{"formula": "Sn at the Rh(111)/3C-SiC(111) coincidence interface with Si-terminated SiC", "case": "optimal segregation site, A = 0.75 nm² per solute, coincidence lattice of 4:3 surface meshes, azimuthal rotation 30°, SiC strained by 0.7% and 0.7%", "xc": "DFT-r2SCAN", "remark": "an idealized interface, with no sites tried inside the SiC", "distance between the tin solute and its closest rhodium neighbor [Å]": 2.68, "Q_Bader(Sn solute) [e]": 0.90, "Hirshfeld magnetic moment of the tin solute [μ_B]": 0.00, "V_Vor(Sn solute) [Å^3]": 14.6}